{"compound": "triclinic C10H6Te2", "space_group": "#2", "system": "(001)-plane biaxial strain: -2.4%", "method": "r²SCAN+D3(BJ)", "harmonic mean of the directional hole effective masses [mₑ]": 1.446, "ΔE vs. the undeformed cell [meV per atom]": 1.249, "average of the two in-plane principal stresses (tension taken as positive) [GPa]": -0.759}
{"compound": "PbCuO2", "space_group": "Cmmm", "method": "N12", "formation energy [eV/atom]": -0.65}
{"compound": "tetragonal Rb3NbO4", "space_group": "#121", "method": "vdW-DF-C09", "harmonic mean of the directional hole effective masses [mₑ]": 3.572}
{"compound": "tetragonal Cs2Sr2PAs", "space_group": "#99", "system": "(001)-plane biaxial strain: -2.25%", "method": "HSE06 hybrid DFT", "length of lattice vector a [Å]": 5.309, "lattice constant c [Å]": 8.362, "mass density [g/cc]": 3.854, "mean nearest-neighbor separation [Å]": 3.250, "shortest Cs nearest-neighbour distance [Å]": 3.600, "longest Cs–X distance (X = first-shell neighbor) [Å]": 3.628}
{"compound": "tetragonal NaLiBeGeSe4", "space_group": "#82", "system": "under uniaxial strain of -1% in the [001] direction", "method": "HSE06 hybrid DFT", "calculated lowest direct bandgap [eV]": 3.449, "harmonic mean of the directional hole effective masses [mₑ]": 0.616, "ΔE vs. the undeformed cell [meV per atom]": 0.130, "longitudinal stress in uniaxial tension (+) or compression (−) [GPa]": -0.163}
{"compound": "cubic Zr4Cu3Ni5Sn4", "space_group": "#215", "method": "vdW-DF2", "formation energy [eV/atom]": -0.27}
{"compound": "CrGeO3", "space_group": "Pmma", "system": "no spin", "method": "DFT-LDA", "volume per atom [Å³ per atom]": 9.8}
{"compound": "USbBi", "space_group": "P4/nmm", "system": "+3.6% biaxial strain in the (001) plane, other dimensions held", "method": "DFT (PBEsol)", "mean nearest-neighbor separation [Å]": 3.114, "shortest Sb nearest-neighbour distance [Å]": 3.077, "longest Sb–X distance (X = first-shell neighbor) [Å]": 3.220}
{"compound": "tetragonal Hf2IrPtCu2Al2", "space_group": "#115", "method": "HSE06 hybrid DFT", "calculated bandgap energy [eV]": 0.00}
{"compound": "tetragonal NpAsTe", "space_group": "#129", "system": "+3% axial strain along [001] at fixed cross-section", "method": "DFT (PBEsol)", "mean nearest-neighbor separation [Å]": 2.982, "shortest As nearest-neighbour distance [Å]": 2.867, "longest As–X distance (X = first-shell neighbor) [Å]": 3.005}
{"compound": "NaBaHgSb", "space_group": "F-43m", "method": "DFT (PBEsol)", "VRH Poisson's ratio": 0.317, "polycrystalline P-wave velocity [km/s]": 2.660, "speed of sound (shear waves, polycrystal) [km/s]": 1.378, "θD from elastic constants [K]": 146.2}
{"compound": "rhombohedral Eu5W2B6", "space_group": "#166", "method": "PBE+U", "maximum site-projected spin moment [Bohr magnetons]": 6.920}
{"compound": "cubic AuPF6", "space_group": "#225", "system": "in the unit cell of AuAsF6", "method": "AM05", "calculated lowest direct bandgap [eV]": 1.460}
{"compound": "orthorhombic aluminum tetraoxycarbide (Al4CO4)", "space_group": "#36", "system": "(001)-plane biaxial strain: +2%", "method": "LAK", "calculated lowest direct bandgap [eV]": 4.373}
{"compound": "rhombohedral InGa6As3Sb4", "space_group": "#160", "method": "r2SCAN meta-GGA", "volume per atom [Å³ per atom]": 27.1}
{"compound": "rhombohedral Cr2Co2C", "space_group": "#166", "method": "MACE-MPA-0 (machine-learned potential)", "formation energy [eV/atom]": 0.05}